{"compound": "amorphous SiO2 with a free OH density of 1.4 nm⁻²", "system": "etch step (*O)2SiF2 + HCl(g) → (*O)SiClF2 + *OH (HCl breaking the Si-O back bond; once the site has reacted with 1 HF), at the Si atom initially bonded to two F (1.58, 1.58 Å) and two O (1.59, 1.61 Å), 1.59 Å bond cleaved, 1.45 nm² surface cell", "method": "HSE06-D3(BJ)//r²SCAN+rVV10", "remark": "r2SCAN+rVV10 missed its lab check on barriers; one patch of a glass that a learned potential made; one site of one small amorphous model; the surface is metastable, as it has a lower form", "activation barrier relative to the adsorbed reactants [eV]": 1.35, "E_TS (relative to separated reactants) [eV]": 0.97, "reverse barrier [eV]": 0.77, "overall reaction barrier, taken as the greatest climb from any state to one after it [eV]": 1.35}